First-principles data

crystal	symmetry	theory	bulk modulus B [GPa]
CrCu16Sr7O24	Cm, no. 8	r2SCAN	103
In2RhPr	Cmcm, no. 63	r2SCAN	87